* HfTi5Sn4 (space group P4/m), +1.5% biaxial strain in the (001) plane, other dimensions held: r²SCAN average nearest-neighbour interatomic distance 2.802 Å, distance from tin to the closest atom in its first coordination shell 2.776 Å, largest Sn–ligand distance in the first coordination shell 2.958 Å
* orthorhombic Pb2MgZnS4 (space group No. 25), using the Pb2MgSnS4 cell parameters: r²SCAN average nearest-neighbour interatomic distance 2.651 Å, ⟨dNN⟩ (Zn site, 6-fold coordination) 2.731 Å
* La2YSbAs (space group Pmc21), on the lattice of La2YSbP: r²SCAN average nearest-neighbour interatomic distance 3.077 Å, ⟨dNN⟩ (As site, 9-fold coordination) 3.208 Å
* tetragonal Sr2ZrTiO6 (space group No. 123), using the Ba2ZrTiO6 cell parameters: r²SCAN average nearest-neighbour interatomic distance 2.175 Å, ⟨dNN⟩ (Sr site, 12-fold coordination) 2.906 Å
* orthorhombic V2O5 (vanadia) (space group No. 55), under +1.5% shear between [010] and [001]: r²SCAN average nearest-neighbour interatomic distance 1.694 Å, distance from oxygen to the closest atom in its first coordination shell 1.630 Å, largest O–ligand distance in the first coordination shell 1.802 Å
* YbI2 (space group Pnnm): HSE average nearest-neighbour interatomic distance 3.110 Å, a 7.134 Å, c-axis lattice parameter 4.608 Å, ⟨dNN⟩ (I site, 3-fold coordination) 3.123 Å
* β-tellurium trioxide, -2.4% uniaxial deformation along [0001], cell otherwise fixed: HSE average nearest-neighbour interatomic distance 1.896 Å, distance from tellurium to the closest atom in its first coordination shell 1.896 Å, largest Te–ligand distance in the first coordination shell 1.896 Å
* monoclinic C26H12Br4FeO2S12 (space group No. 15), (001)-plane biaxial strain: +2%, cell clamped out of plane: r2SCAN+D3(BJ) average nearest-neighbour interatomic distance 1.403 Å, distance from hydrogen to the closest atom in its first coordination shell 1.080 Å, largest H–ligand distance in the first coordination shell 1.083 Å
* orthorhombic PbHfO3 (lead hafnate) (space group No. 46), under +4.5% shear between [001] and [010]: HSE average nearest-neighbour interatomic distance 2.112 Å, distance from oxygen to the closest atom in its first coordination shell 2.013 Å, largest O–ligand distance in the first coordination shell 2.501 Å
* CeIrAl4Ga2 (space group P4/mmm), on the lattice of CeIrAl4Si2: GGA-PBEsol average nearest-neighbour interatomic distance 2.538 Å, average distance from the Ga site to its first coordination shell 2.308 Å
* Ca2AsI (space group P3m1), +1.12% shear strain between [0001] and [1-100]: r²SCAN average nearest-neighbour interatomic distance 2.976 Å, distance from iodine to the closest atom in its first coordination shell 3.148 Å, largest I–ligand distance in the first coordination shell 3.298 Å
* half-Heusler TiPtGe (space group No. 216), under +1.2% shear between [001] and [110]: HSE average nearest-neighbour interatomic distance 2.559 Å, distance from platinum to the closest atom in its first coordination shell 2.559 Å, largest Pt–ligand distance in the first coordination shell 2.577 Å